| Crystal | System | Theory | Remark | Result |
|---|---|---|---|---|
| vapor-phase ligand metathesis of AlH(CH3)2 with GeH4 giving AlH2(CH3) and GeH3CH3 | - | PBE0-D3(BJ)//ωB97X-D3(BJ) | not checked against measurements | enthalpy of the singlet transition state relative to the separated reactants at 298 K 98.0 kJ mol⁻¹ |
| gas-phase metathesis (C5H5)2MoH2 + SiCl4 → (C5H5)2MoHCl + SiHCl3 | - | ωB97M-V//ωB97X-D3(BJ) | not checked against measurements | enthalpy of the singlet transition state relative to the separated reactants at 298 K 136.4 kJ mol⁻¹ |
| protonolysis reaction PtF6 + HN(CH3)2 → Pt(N(CH3)2)F5 + HF in the gas phase | - | PW6B95-D3(BJ)//ωB97X-D3(BJ) | the same calculation in ωB97M-V missed its lab check on activation energies; strong spin-orbit coupling is left out | H(TS) − H(separated reactants) at 298 K on the triplet (S = 1) surface -118.8 kJ mol⁻¹ |
| gas-phase abstraction Cu(hfac)(vtms) + CH3 → Cu(Si(CH2)(CH3)2(CHCH2))(hfac) + CH4 | hfac: hexafluoroacetylacetonate, vtms: vinyltrimethylsilane, SiC5H12 | PW6B95-D3(BJ)//ωB97X-D3(BJ) | the same calculation in ωB97M-V missed its lab check on activation energies | activation enthalpy at 298 K relative to the separated reactants on the doublet surface 32.5 kJ mol⁻¹ |
| gas-phase formation of SiCl3OCH2CH3 and HCl from SiCl4 and CH3CH2OH by protonolysis | - | r2SCAN-D4//ωB97X-D3(BJ) | the same calculation in ωB97M-V missed its lab check on activation energies; part of the path wasn't followed, so the barrier may be higher | enthalpy of the singlet transition state relative to the separated reactants at 298 K 50.9 kJ mol⁻¹ |
| the gas-phase abstraction Ru(EtCp)2 + F → Ru(cyclo[C(CHCH3)CHCHCHCH])(EtCp) + HF | - | PW6B95-D3(BJ)//ωB97X-D3(BJ) | the same calculation in ωB97M-V missed its lab check on activation energies | activation enthalpy at 298 K relative to the separated reactants on the doublet surface -135.6 kJ mol⁻¹ |
| gas-phase reaction Hf(MeCp)2(CH3)2 + Si(OH)(NH2)3 → Hf(OSi(NH2)3)(MeCp)2(CH3) + CH4 | second reactant: a molecular model of a silanol on nitride; surface modeled: silicon nitride | PBE0-D3(BJ)//ωB97X-D3(BJ) | not checked against measurements | enthalpy of the singlet transition state relative to the separated reactants at 298 K 4.3 kJ mol⁻¹ |
| gas-phase formation of SiH2(CH3)2 and CH4 from SiH(CH3)3 and H2 by protonolysis | - | r2SCAN-D4//ωB97X-D3(BJ) | the same calculation in ωB97M-V missed its lab check on activation energies | enthalpy of the singlet transition state relative to the separated reactants at 298 K 276.7 kJ mol⁻¹ |
| gas-phase abstraction Rh(C2H4)2(acac) + Cl → Rh(CH3C(O)CHC(CH2)O)(C2H4)2 + HCl | acac: acetylacetonate | r2SCAN-D4//ωB97X-D3(BJ) | the same calculation in ωB97M-V missed its lab check on activation energies; the saddle lies below the separated products; a lower saddle may exist | activation enthalpy at 298 K relative to the separated reactants on the doublet surface -56.8 kJ mol⁻¹ |
| gas-phase protolysis Nb((CH3)3CN)(N(CH3)2)3 + (CH3)2NNH2 → Nb(CH3N(CH3)NH)((CH3)3CN)(N(CH3)2)2 + HN(CH3)2 | - | PW6B95-D3(BJ)//ωB97X-D3(BJ) | the same calculation in ωB97M-V missed its lab check on activation energies | enthalpy of the singlet transition state relative to the separated reactants at 298 K 21.5 kJ mol⁻¹ |